DFT results

Q: What does HISS give for a C-for-O substitution in monoclinic HfO2 (P21/c, monoclinic) (3-coordinate O site, mean O–Hf bond length 2.08 Å, spin-only moments 0 μB (charge +4) and 1 μB (charge +3), charge +4 in a higher-lying local minimum) (remark: it has rearranged away from the named sites; the host also self-traps holes; such values missed their lab check)?
A: The vertical PL energy, valence band hole captured by the defect at q = +3 is 1.34 eV and the vertical excitation energy from the VBM to the defect level, initial charge state +4 is 4.34 eV.